Crystal, Symmetry, Case, Theory, Strain energy [meV per atom], Mean in-plane normal stress in the tension-positive convention [GPa]
Pb3MgSe2Te2, R3m, "biaxial ε∥ = -1%, (10-10) plane", PET-OMat-S (machine-learned potential), 1.106, -0.610